First-principles data

Formula, Space group, Method, DOS(E_F) [per eV per atom]
Co16Ni13 intermetallic, "I-43m, no. 217", r²SCAN, 0.79
Pd2TiGe, I4/mmm, r²SCAN, 0.28
YPtSn2 intermetallic, "Cmcm, no. 63", r²SCAN, 0.30
MgZrInGa, Pmmm, r²SCAN, 0.30
Sc12IrIn3 intermetallic, "P4/mmm, no. 123", r²SCAN, 0.78
CuAu4Ga2 intermetallic, "R-3m, no. 166", r²SCAN, 0.30
VW2Cr intermetallic, "Fm-3m, no. 225", r²SCAN, 0.48
YScC (yttrium scandium carbide), "C2/m, no. 12", r2SCAN+rVV10, 0.46
AuZr4S8 (gold zirconium sulfide), "F-43m, no. 216", r²SCAN, 0.31
RbMnP2S7, "C2, no. 5", r2SCAN+rVV10, 0.096
Ta2Ru5Ge (tantalum ruthenium germanide), "Pbam, no. 55", r²SCAN, 0.53
Y2Ni5Ga4 intermetallic, "Fmmm, no. 69", r²SCAN, 0.59